DFT results

* Hf2ZrSnS8 [P-42m, No. 111], at 5 GPa: GLLB-SC (remark: doubtful) hole eff. mass (directional harmonic avg.) 0.782 m₀
* baddeleyite-type titanium(IV) oxide [P21/c, No. 14], -1.6% biaxial strain in the (001) plane: DFT (PBEsol) hole eff. mass (directional harmonic avg.) 0.882 m₀, E(ε) − E(0) 7.078 meV/atom, mean in-plane normal stress in the tension-positive convention -7.219 GPa [measured: unstrained TiO2 (anatase, I41/amd): hole mass 0.8 m_e (298 K)]
* yttrium orthotantalate (YTaO4) [P21, No. 4], +1.6% biaxial strain in the (001) plane: DFT (PBE) (remark: doubtful) hole eff. mass (directional harmonic avg.) 1.971 m₀
* Sr2TiSnO6 [P4/mmm, No. 123], +4.5% shear strain between [110] and [001]: DFT (PBE) (remark: doubtful) hole eff. mass (directional harmonic avg.) 1.157 m₀
* Mg4SeTe3 [I-42m, No. 121]: r2SCAN meta-GGA hole eff. mass (directional harmonic avg.) 0.502 m₀
* Li2BiNbO6 [R3, No. 146]: DFT (PBEsol) (remark: doubtful) hole eff. mass (directional harmonic avg.) 2.354 m₀
* MgGeAs2 [I-42d]: PBE+D3(BJ) hole eff. mass (directional harmonic avg.) 0.124 m₀
* Al3PAsSb [Imm2, No. 44]: r2SCAN+rVV10 hole eff. mass (directional harmonic avg.) 0.273 m₀
* CuTaO3 [Cmcm, No. 63]: PW91 (remark: doubtful: it relaxed to a cell whose proportions differ from the given one's by over 8%) hole eff. mass (directional harmonic avg.) 2.676 m₀
* layered Li2MnO3 [C2/m, No. 12], -3% biaxial strain in the (001) plane: vdW-DF (remark: doubtful) hole eff. mass (directional harmonic avg.) 3.436 m₀
* Ge4SSe3 [Pm], at 2 GPa: rev-vdW-DF2 (remark: doubtful) hole eff. mass (directional harmonic avg.) 0.391 m₀
* LiInO2 [I41/amd], +2.4% biaxial strain in the (001) plane: SCAN (remark: doubtful) hole eff. mass (directional harmonic avg.) 1.411 m₀
* BaSnZr2O6 [Pmm2, No. 25]: AM05 (remark: doubtful) hole eff. mass (directional harmonic avg.) 2.306 m₀
* Li2VNbO6 [Amm2, No. 38]: AM05 (remark: doubtful) hole eff. mass (directional harmonic avg.) 3.061 m₀
* MnZnS2 [Cm, No. 8]: DFT (PBEsol) (remark: doubtful) hole eff. mass (directional harmonic avg.) 0.922 m₀
* WMo3Te8 [Pmm2, No. 25]: rev-vdW-DF2 (remark: doubtful) hole eff. mass (directional harmonic avg.) 1.507 m₀